We ran r²SCAN molecular dynamics on a primary N recoil in BN (space group F-43m, cubic) ([-0.2 -1 -0.57] recoil in a 184-atom cell at 0 K, 4-fold B coordination, launched 29° from the vector to a bonded neighbour, initial line of flight passing 0.8 Å from the B atom 1.4 Å ahead) (remark: not checked against measurements; from the kinematics of one head-on collision with a free atom) and found that its minimum H ion energy to give the threshold recoil (for any lasting damage) is 137 eV, its minimum He ion energy to give the threshold recoil (for any lasting damage) is 49.5 eV, its minimum B ion energy to give the threshold recoil (for any lasting damage) is 34.8 eV, its minimum F ion energy to give the threshold recoil (for any lasting damage) is 35.0 eV, its minimum Ar ion energy to give the threshold recoil (for any lasting damage) is 44.5 eV and its minimum As ion energy to give the threshold recoil (for any lasting damage) is 64.4 eV. When a primary Sb recoil in AlSb (space group F-43m, cubic) ([0.32 -0.48 1] recoil in a 144-atom cell at 0 K, 4-fold Al coordination, launched 26° from the vector to a bonded neighbour, initial line of flight passing 1.2 Å from the Al atom 2.4 Å ahead) is calculated with r²SCAN molecular dynamics (remark: not checked against measurements; from the kinematics of one head-on collision with a free atom), the minimum H ion energy to give the threshold recoil (for any lasting damage) is 421 eV, the minimum He ion energy to give the threshold recoil (for any lasting damage) is 111 eV, the minimum B ion energy to give the threshold recoil (for any lasting damage) is 45.7 eV, the minimum F ion energy to give the threshold recoil (for any lasting damage) is 29.3 eV, the minimum Ar ion energy to give the threshold recoil (for any lasting damage) is 18.4 eV and the minimum As ion energy to give the threshold recoil (for any lasting damage) is 14.5 eV. We ran r²SCAN molecular dynamics on a primary Si recoil in Si2N2O (sinoite-type, c < b < a setting, N_3O_1 site, 200-atom supercell, 0 K, PKA direction ~3° from [010], 31° from a nearest-neighbour bond direction, impact parameter 0.9 Å to the N atom 1.5 Å ahead) (remark: this method missed its lab check in oxides; from the kinematics of one head-on collision with a free atom) and found that its minimum H ion energy to give the threshold recoil (for any lasting damage) is 367 eV, its minimum He ion energy to give the threshold recoil (for any lasting damage) is 112 eV, its minimum B ion energy to give the threshold recoil (for any lasting damage) is 61.2 eV, its minimum F ion energy to give the threshold recoil (for any lasting damage) is 51.0 eV, its minimum Ar ion energy to give the threshold recoil (for any lasting damage) is 50.6 eV and its minimum As ion energy to give the threshold recoil (for any lasting damage) is 61.9 eV. We ran r²SCAN molecular dynamics on a primary Se recoil in WSe2 (2H phase, CN = 3 (W), 150-atom supercell, T = 0 K, r2SCAN+rVV10 lattice parameters, v₀ ∥ [0.7 0.3 -1 0.48], 31° from a bond axis, miss distance 0.9 Å to the Se atom 4.6 Å ahead) (remark: not checked against measurements; from the kinematics of one head-on collision with a free atom) and found that its minimum H ion energy to give the threshold recoil (for any lasting damage) is 1300 eV, its minimum He ion energy to give the threshold recoil (for any lasting damage) is 351 eV, its minimum B ion energy to give the threshold recoil (for any lasting damage) is 152 eV, its minimum F ion energy to give the threshold recoil (for any lasting damage) is 103 eV, its minimum Ar ion energy to give the threshold recoil (for any lasting damage) is 72.3 eV and its minimum As ion energy to give the threshold recoil (for any lasting damage) is 64.5 eV.